harmonic transition-state theory on optB88-vdW//rev-vdW-DF2 run on dissociation step *Al(CH3)3 → *Al(CH3)2 + *CH3 on the (321) facet of Mo (remark: the same calculation in rev-vdW-DF2 missed its lab check on barriers; no saddle was found on the path) finished: log10(k1/s⁻¹), forward step, T = 200 °C = 12.4, log10(k1/s⁻¹), forward step, T = 300 °C = 12.6, log10(k1/s⁻¹), forward step, T = 400 °C = 12.6, log10 of the reverse reaction rate per site in s⁻¹ at unit coverages and 300 °C = 5.6, log10 of the reactive sticking coefficient at 300 °C = 0.0
harmonic transition-state theory on optB88-vdW//rev-vdW-DF2 run on reaction Ru(CH2CHCHCH2)(PhEt)* → Ru(CH2CHCHCH)(PhEt)* + H* on Ru(10-15), PhEt: ethylbenzene (remark: the same calculation in rev-vdW-DF2 missed its lab check on barriers) finished: log10(k1/s⁻¹), forward step, T = 200 °C = 5.0, log10(k1/s⁻¹), forward step, T = 300 °C = 6.3, log10(k1/s⁻¹), forward step, T = 400 °C = 7.2, log10 of the reverse reaction rate per site in s⁻¹ at unit coverages and 300 °C = -6.1, log10 of the reactive sticking coefficient at 300 °C = 0.0